Simulation summary

Calculations on HfSb₂O₆ (space group P3) with r2SCAN+rVV10 yield a ΔE_f of -2.16 eV/atom.